DFT results

Task: estimate the r²SCAN (on a learned potential's structures, which DFT didn't relax again where its forces were small, with any size correction from that potential's own relaxations) result for InAlF6 (R-3) (ion: F, by: vacancy, directions: 3).
Answer: 3D F vacancy migration barrier 0.78 eV

Q: What does r²SCAN+U (on a learned potential's structures, which DFT didn't relax again where its forces were small, with any size correction from that potential's own relaxations) give for pyrite-type nickelous fluoride (ion: F, by: vacancy, directions: 3)?
A: The 3D F vacancy migration barrier is 0.42 eV.